DFT results

AlCrW (Pnma, #62)
functional: r²SCAN with spin–orbit coupling
W orbital moment for magnetization along the b axis: -0.012 μ_B
Cr orbital moment for magnetization along the b axis: 0.008 μ_B
orbital magnetic moment of tungsten with spins along the a axis: -0.009 μ_B
orbital magnetic moment of chromium with spins along the a axis: 0.011 μ_B

germanium(110) [Fd-3m]/Ga<sub>2</sub>AsP(112) [P-4m2] [zincblende (110)] heterointerface, coincidence cell 2
functional: r²SCAN+rVV10 with dielectric-dependent hybrid r²SCAN band edges
remark: not checked against measurements
conduction band offset E<sub>c</sub>(Ge) − E<sub>c</sub>(Ga<sub>2</sub>AsP): -0.40 eV

CaSrF<sub>4</sub> (R-3m, #166), native F interstitial (F<sub>i</sub>), optimal growth conditions for forming the defect
functional: r²SCAN with HSE06 band edges
formation energy E<sub>f</sub> of the defect with charge +1 for a Fermi level at the top of the valence band: 0.63 eV

RuFeY<sub>2</sub>Si<sub>2</sub> (P-4m2, #115)
functional: r²SCAN with spin–orbit coupling
Y orbital moment for magnetization along the b axis: -0.003 μ_B
Fe orbital moment for magnetization along the b axis: 0.070 μ_B
orbital magnetic moment of yttrium with spins along the a axis: -0.003 μ_B
orbital magnetic moment of iron with spins along the a axis: 0.073 μ_B

FeHf<sub>4</sub>P (P4/mcc, #124)
functional: r²SCAN with spin–orbit coupling
μ<sub>orb</sub> of Hf (spins ∥ c): -0.015 μ_B
orbital magnetic moment of hafnium with spins along the a axis: -0.017 μ_B
orbital magnetic moment of iron with spins along the a axis: 0.038 μ_B

GaPtEu (Pnma, #62)
functional: r²SCAN
asymmetry parameter η of the Eu EFG tensor: 0.21
zz component of the Pt electric-field-gradient tensor in its principal axis system: 23.0 ×10²¹ V/m²
asymmetry parameter η of the Pt EFG tensor: 0.04

Na3NpF8 (I4/mmm)
functional: r²SCAN
calculated minimum direct band gap: 0.87 eV

V4Ru3Ir (Pmmm), 193Ir Mössbauer spectrum
functional: r²SCAN
ΔE<sub>Q</sub>(Ir): 0.74 mm/s
zz component of the Ir electric-field-gradient tensor in its principal axis system: 4.78 ×10²¹ V/m²
asymmetry parameter η of the Ir EFG tensor: 0.18

Sn<sub>2</sub>OsNiNb<sub>2</sub> (I-42d, #122)
functional: r²SCAN
zz component of the Os electric-field-gradient tensor in its principal axis system: 3.18 ×10²¹ V/m²
asymmetry parameter η of the Os EFG tensor: 0.00
abs(C<sub>Q</sub>) for Os: 66.0 MHz
highest Os NQR frequency: 33.0 MHz

OsLiO<sub>2</sub>F<sub>2</sub> (P2<sub>1</sub>/c, #14)
functional: r²SCAN
asymmetry parameter η of the Li EFG tensor: 0.27
zz component of the Os electric-field-gradient tensor in its principal axis system: -21.5 ×10²¹ V/m²
asymmetry parameter η of the Os EFG tensor: 0.14

LiAg2IrF8 (P2/m)
functional: r²SCAN+rVV10
calculated E<sub>gap</sub> with SO coupling: 0.22 eV

Cs3CePu2Se6 (C2/m)
functional: r²SCAN+rVV10 shifted to the HSE06 gap
refractive index in the long-wavelength limit: 2.13
ε<sub>inf</sub>: 4.55
RI at 589 nm: 2.22
long-wavelength refractive-index anisotropy: 0.137
Δn(589 nm): 0.186
photon energy at which the direct absorption coefficient reaches 1 μm⁻¹: 2.52 eV